DFT results

At the MACE-MPA-0 (machine-learned potential) level, Sr2Au2Bi in Cmmm shows a formation energy from the elements of -0.80 eV/atom.